DFT results

Q: What does r2SCAN give for the (010) facet of orthorhombic Co2FeN3 (space group Imm2, #44)?
A: The r2SCAN E_ads(H2O, molecular) is -0.80 eV.

Task: estimate the r2SCAN result for the (001) facet of monoclinic Hf9N16Si8 (space group C2/m, #12).
Answer: r2SCAN E_ads(H2O, molecular) -0.15 eV

Task: estimate the r2SCAN result for the (112) facet of tetragonal CoPt5ScSn (space group P4/mmm, #123).
Answer: r2SCAN E_ads(H2O, molecular) -1.04 eV

Task: estimate the r2SCAN result for the (100) facet of orthorhombic Ni3Si2 (space group Cmcm, #63).
Answer: r2SCAN E_ads(H2O, molecular) -0.49 eV

Task: estimate the r2SCAN result for the (0001) surface of Ta5Au4C3 (space group P3m1).
Answer: r2SCAN E_ads(H2O, molecular) -0.28 eV

Task: estimate the r2SCAN result for the (010) surface of Fe5Co9NiSi5 (space group Pmn21).
Answer: r2SCAN E_ads(H2O, molecular) -0.59 eV

Q: What does r2SCAN give for the (001) facet of tetragonal Hf2Os2Pd2Ti (space group I4/mmm, #139)?
A: The r2SCAN E_ads(H2O, molecular) is -0.41 eV.

Q: What does r2SCAN give for the (001) facet of orthorhombic O4VW (space group Pbcn, #60)?
A: The r2SCAN E_ads(H2O, molecular) is -1.09 eV.

Q: What does r2SCAN give for the (0001) facet of trigonal B3GaHf3Pb2 (space group P321, #150)?
A: The r2SCAN E_ads(H2O, molecular) is -0.47 eV.

Q: What does r2SCAN give for the (001) facet of orthorhombic IrW (space group Pmma, #51)?
A: The r2SCAN E_ads(H2O, molecular) is -0.95 eV.

Task: estimate the r2SCAN result for the (100) facet of cubic Ni2SiZn3 (space group Fd-3m, #227).
Answer: r2SCAN E_ads(H2O, molecular) -0.56 eV

Q: What does r2SCAN give for the (001) facet of monoclinic Bi24Pb3S4Se12Te12Th (space group Cm, #8)?
A: The r2SCAN E_ads(H2O, molecular) is -0.67 eV.

Q: What does r2SCAN give for the (0001) facet of trigonal Pb3Rh8Sc6 (space group P-3m1, #164)?
A: The r2SCAN E_ads(H2O, molecular) is -0.19 eV.

Task: estimate the r2SCAN result for the (111) facet of cubic Ni2P (space group Fm-3m, #225).
Answer: r2SCAN E_ads(H2O, molecular) -0.44 eV

Task: estimate the r2SCAN result for the (111) surface of TiO2 (space group C2/m).
Answer: r2SCAN E_ads(H2O, molecular) -0.88 eV

Task: estimate the r2SCAN result for the (010) facet of orthorhombic NbRh5 (space group Cmmm, #65).
Answer: r2SCAN E_ads(H2O, molecular) -0.44 eV